DFT results

low-cristobalite SiO2(101) with 4.9 single silanol groups per square nanometre, reaction O-SiH2I* + OH → O-SiH2(OH)* + I (ligand's substitution by a radical; following O-H* + SiH2I2 → O-SiH2I* + HI; the grafted Si is bonded to one O of the surface), surface supercell of 1.63 nm²
functional: r2SCAN+rVV10
r(Si-O), bond formed, in the product geometry: 1.66 angstrom